First-principles data

[HSE06+D3] InSe (C2/m), +1% uniaxial strain along [100]: longest distance from Se to its first shell of neighbours = 2.676 Å, mean transverse strain = -1.021 %
[MACE-MPA-0 (machine-learned potential)] Hf3FeCo2 (P-3m1, no. 164), applied [11-20]–[1-100] shear of +4.5%: energy relative to the unstrained cell = 6.188 meV/atom, shear stress = 2.823 GPa
[RS-DDH] CH3N3O2S (P-1, no. 2), P = 1.5 GPa: theoretical smallest direct gap = 7.488 eV
[r²SCAN] Ir2CoPt (P4mm, no. 99), spin spiral with a rotation angle of 90°: density of states within about 0.4 eV of the Fermi level = 1.030 states/eV per atom, largest spin moment on one atom = 1.945 μB